Calculated properties

[HISS+SOC] SrCu2Se2 (P-3m1): calculated smallest direct gap = 2.093 eV, hole mass (harmonic mean over directions) = 0.333 m_e